Calculated properties

Q: What does HSE give for Sn2TiS3Te3 (space group P3m1) (remark: doubtful)?
A: The N(E) within ~0.2 eV of EF is 0.169 states/eV per atom.

Task: estimate the rSCAN result for scandium disilicide (ScSi2) (space group #139).
Answer: N(E) within ~0.2 eV of EF 0.908 states/eV per atom and ⟨vF⟩ 4.438 10⁵ m/s

Q: What does GGA-PBEsol give for WC-type molybdenum phosphide (+1% biaxial strain in the (11-20) plane)?
A: The N(E) within ~0.2 eV of EF is 0.391 states/eV per atom, the ⟨vF⟩ is 6.215 10⁵ m/s, the E_strained − E_unstrained is 4.133 meV/atom and the average in-plane stress (σxx + σyy)/2 (tensile > 0) is 4.764 GPa.

Q: What does rSCAN give for TiMn2Mg (space group #123) (remark: doubtful)?
A: The N(E) within ~0.2 eV of EF is 0.779 states/eV per atom, the ⟨vF⟩ is 2.496 10⁵ m/s, the spin polarization near the Fermi level is -76.37 % and the maximum site-projected spin moment is 2.749 Bohr magnetons.

Task: estimate the DFT-LDA result for ordered Sn0.5Ge1.5Pb3 (space group #160).
Answer: N(E) within ~0.2 eV of EF 0.187 states/eV per atom

Task: estimate the GGA-PBEsol result for tungsten diphosphide (WP2) (space group #12) (+1.12% shear strain between [010] and [100]).
Answer: N(E) within ~0.2 eV of EF 0.274 states/eV per atom, E_strained − E_unstrained 0.677 meV/atom and σ_shear 1.343 GPa

Task: estimate the BEEF-vdW result for V4Cr (space group #166) (-2% uniaxial strain along [0001]).
Answer: N(E) within ~0.2 eV of EF 1.519 states/eV per atom, E_strained − E_unstrained 2.051 meV/atom and uniaxial stress σ (positive in tension) -2.063 GPa

Q: What does BLYP give for Ta2Mn3Al (space group P4/mmm)?
A: The N(E) within ~0.2 eV of EF is 1.133 states/eV per atom, the spin polarization near the Fermi level is -72.79 % and the maximum site-projected spin moment is 1.238 Bohr magnetons.

Q: What does DFT-LDA give for Hf2TiSe6 (space group C2/m)?
A: The N(E) within ~0.2 eV of EF is 0.118 states/eV per atom.

Task: estimate the GGA-PBEsol result for V3FeAl2C2 (space group #156) (-1% biaxial strain in the (0001) plane).
Answer: N(E) within ~0.2 eV of EF 0.543 states/eV per atom, spin polarization near the Fermi level -10.10 %, maximum site-projected spin moment 1.359 Bohr magnetons, E_strained − E_unstrained 2.738 meV/atom and average in-plane stress (σxx + σyy)/2 (tensile > 0) -3.637 GPa

Task: estimate the r²SCAN+rVV10 result for HfMnCoSn (space group #216) (on the lattice of TiMnCoSn) (remark: doubtful: the run may have ended in a false, metastable or unconverged electronic or spin state).
Answer: N(E) within ~0.2 eV of EF 1.442 states/eV per atom, ⟨vF⟩ 1.797 10⁵ m/s, spin polarization near the Fermi level -65.27 % and maximum site-projected spin moment 2.698 Bohr magnetons

Task: estimate the DFT-LDA result for Ti6PdPt (space group Pm-3).
Answer: N(E) within ~0.2 eV of EF 1.323 states/eV per atom

Q: What does GGA-PBEsol give for HfMoCN (space group #156) (on the lattice of NbMoCN)?
A: The N(E) within ~0.2 eV of EF is 0.344 states/eV per atom.

Q: What does HSE give for Fe2CoPt3 (space group #10)?
A: The N(E) within ~0.2 eV of EF is 0.390 states/eV per atom, the spin polarization near the Fermi level is -47.08 % and the maximum site-projected spin moment is 3.567 Bohr magnetons.

Task: estimate the r²SCAN+rVV10 result for Ta5W3 (space group R32).
Answer: N(E) within ~0.2 eV of EF 0.988 states/eV per atom

Q: What does HSE give for CaHf2Pt3 (space group #123)?
A: The N(E) within ~0.2 eV of EF is 0.398 states/eV per atom.

Task: estimate the AM05 result for TiNb2Mo3 (space group #65) (+1.5% biaxial strain in the (010) plane).
Answer: N(E) within ~0.2 eV of EF 1.048 states/eV per atom

Task: estimate the DFT-LDA result for tantalum(IV) sulfide (TaS2) (space group #136).
Answer: N(E) within ~0.2 eV of EF 0.438 states/eV per atom

Task: estimate the GAM result for PtCoCu2Al6 (space group #156).
Answer: N(E) within ~0.2 eV of EF 0.242 states/eV per atom

Q: What does vdW-DF-C09 give for Y3Ir (space group #63) (remark: doubtful: the average over energy may be far from the value at the Fermi level itself, and can even change the other way)?
A: The N(E) within ~0.2 eV of EF is 1.196 states/eV per atom.

Task: estimate the GGA-PBEsol result for Sc4SbTe4 (space group C2/m) (-1% uniaxial strain along [001]).
Answer: N(E) within ~0.2 eV of EF 0.301 states/eV per atom, E_strained − E_unstrained 0.507 meV/atom and uniaxial stress σ (positive in tension) -0.630 GPa

Q: What does DFT-LDA give for CrRh5 (space group P4/mmm) (+2.4% uniaxial strain along [100], other dimensions held)?
A: The N(E) within ~0.2 eV of EF is 1.219 states/eV per atom.

Task: estimate the AM05 result for SrAl2SnO6 (space group #123).
Answer: N(E) within ~0.2 eV of EF 0.272 states/eV per atom

Q: What does r²SCAN give for BaMgAg (space group P4/nmm)?
A: The N(E) within ~0.2 eV of EF is 0.786 states/eV per atom, the VRH shear modulus G is 4.96 GPa, the isotropic Young's modulus in the Voigt–Reuss–Hill (VRH) scheme is 13.82 GPa, the single-crystal elastic constant C11 is 30.95 GPa, the single-crystal elastic constant C12 is 19.99 GPa and the single-crystal elastic constant C13 is 20.47 GPa.

Q: What does optB88-vdW give for A15 trimolybdenum silicide (space group #223) (-1.5% uniaxial strain along [001]) (remark: doubtful)?
A: The N(E) within ~0.2 eV of EF is 0.505 states/eV per atom.

Q: What does r²SCAN give for WNiCoCu (space group #216) (remark: doubtful)?
A: The N(E) within ~0.2 eV of EF is 0.343 states/eV per atom and the maximum site-projected spin moment is 1.465 Bohr magnetons.

Q: What does GGA-PBEsol give for ZnBi2 (space group P6/mmm)?
A: The N(E) within ~0.2 eV of EF is 0.494 states/eV per atom.

Q: What does DFT-LDA give for Cd2Sn2Se3Te (space group Amm2) (on the lattice of Pb2Sn2Se3Te)?
A: The N(E) within ~0.2 eV of EF is 0.190 states/eV per atom.

Task: estimate the DFT-LDA result for ordered GeS1.5Te0.5 (space group #156) (on the lattice of Sn2S3Te).
Answer: N(E) within ~0.2 eV of EF 0.337 states/eV per atom

Q: What does HISS give for V6WFe (space group #38) (-0.5% biaxial strain in the (001) plane)?
A: The N(E) within ~0.2 eV of EF is 0.628 states/eV per atom, the E_strained − E_unstrained is 0.610 meV/atom and the average in-plane stress (σxx + σyy)/2 (tensile > 0) is -1.604 GPa.

Q: What does r²SCAN give for Cu3Au-type Ni3In?
A: The N(E) within ~0.2 eV of EF is 0.689 states/eV per atom, the ⟨vF⟩ is 2.979 10⁵ m/s, the spin polarization near the Fermi level is -64.24 % and the maximum site-projected spin moment is 0.354 Bohr magnetons.

Task: estimate the DFT-LDA result for 1T''-vanadium ditelluride (+3.6% shear strain between [100] and [010]).
Answer: N(E) within ~0.2 eV of EF 0.605 states/eV per atom